{"formula": "silicon carbodiimide nitride", "sg": "Aea2", "case": "substitutional Cr on the C site (Cr(C))", "xc": "G0W0 from r²SCAN + r²SCAN relaxation energies", "remark": "less sure for a partly filled d or f shell; the host's gap may be too narrow; not converged with the cell's size; not checked against measurements", "charge-state transition level (2+/+) referenced to the VBM [eV]": 1.00}
{"formula": "substitutional phosphorus on the nitrogen sublattice of an unsupported β-ZrNCl monolayer", "xc": "r²SCAN+rVV10", "remark": "such values missed their lab check", "charge-state transition level (2+/0) referenced to the VBM [eV]": 0.87, "charge-state transition level (2+/0) under the CBM [eV]": 1.33, "(+2/0) charge transition level relative to the vacuum level [eV]": -6.08}